Computed values

Calculations on the aqueous cleavage of the Ge-O bond of Ge(OH)F2-OGe(OH)3 (a cluster model of GeO2) by H3PO4 (3 further explicit waters, etchant at 1 mol/L, associative path) with ωB97M-V/SMD//B3LYP-D4 (remark: this method missed its lab check) yield a Gibbs free energy of the fourth intermediate (adduct) relative to the separated reactants at 25 °C of -6.7 kJ mol⁻¹.